Calculated properties

* MgCd2SnS4 (Imm2): rev-vdW-DF2 volume 25 Å³ per atom